crystal, system, method, remark, "IR intensity increase ΔI per cell, as one line of the same peak height [km/mol]"
OH-terminated α-cristobalite SiO2(101) with 4.9 single Si-OH groups per nm², "gain peak (mostly the O-H stretch of OH bonded to Si) in the infrared difference spectrum (after less before, reacting groups only, field normal to the surface, 20 cm-1 line width) of the step O-HfCl3* + H → O-HfCl2* + HCl (earlier: HfCl4 binds at O-H and loses Cl as HCl), 1.6 nm² supercell", r2SCAN+rVV10, not checked against measurements; the product may have lower forms, 44
adsorbate-free Si(001)-(2x1), "gain peak (mostly the Si-H stretch of SiH bonded to three Si) in the infrared difference spectrum (after less before, reacting groups only, field normal to the surface, 20 cm-1 line width) of the step H2O(g) → OH* + H* (at the two atoms of one dimer (bare Si and bare Si)), 2.4 nm² supercell", r2SCAN+rVV10, not checked against measurements; the product may have lower forms, 16